KPF6 (R-3), (11-20) surface, 11.0 Å film by PET-MAD-S 1.6 (machine-learned potential) -> surface energy 0.13 J/m²